At the LDA + Kubo-Greenwood on PBEsol geometries level, randomly placed Nb atoms on Al sites in RuAl (space group Pm-3m) (11.8 per 100 lattice sites, or 24% of the Al sites, atoms at rest, averaged over directions) shows a residual resistivity ρ0 of 66.9 micro-ohm cm and a residual resistivity per unit defect concentration of 5.7 μΩ cm per % of sites.
According to LDA + Kubo-Greenwood on PBEsol geometries, randomly placed Mg atoms on Ta sites in elemental tantalum (space group #229) (defect-to-lattice-site ratio 6.0:100, frozen ions, orientationally averaged) has a residual resistivity ρ0 of 29.5 micro-ohm cm and a residual resistivity per unit defect concentration of 4.9 μΩ cm per % of sites.